| Compound | System | Method | Remark | Free energy of adsorption with harmonic vibrational contributions at 200 °C and 10 Pa [eV] | Free energy of adsorption with harmonic vibrational contributions at 300 °C and 10 Pa [eV] | Free energy of adsorption with harmonic vibrational contributions at 400 °C and 10 Pa [eV] |
|---|---|---|---|---|---|---|
| Al(CH3CH(CH2)CH3)2(acac) adsorbed on Al/Cu-terminated θ-CuAl2(101) | acac: acetylacetonate | rev-vdW-DF2 | this method missed its lab check on binding energies | 0.41 | 0.75 | 1.08 |